DFT results

[r²SCAN] TiIn2ZnO6 [R3], uniaxial strain ∥ [0001]: -4.5%: calculated band-gap energy = 2.83 eV
[HSE] AlGa2BP4 [R3m], -2.25% biaxial strain in (11-20), no Poisson relaxation: calculated band-gap energy = 1.51 eV
[vdW-DF3-opt1] AuAsTe4 [C2/m], uniaxial strain ∥ [100]: +1.5%: calculated band-gap energy = 0.00 eV
[HSE12s] NiPdZn2As2 [P-4m2], +1.5% uniaxial strain along [100], other dimensions held: calculated band-gap energy = 0.00 eV
[DD-PBE0] SnAg2BaS2Se2 [C2], +2% biaxial strain in (001), no Poisson relaxation: calculated band-gap energy = 1.39 eV
[HSE] HfZrSn2S8 [C2/m]: calculated band-gap energy = 1.18 eV
[HSE] GaLiPdBa [R3m]: calculated band-gap energy = 0.00 eV
[r²SCAN] B4AsP3 [Cm]: calculated band-gap energy = 1.22 eV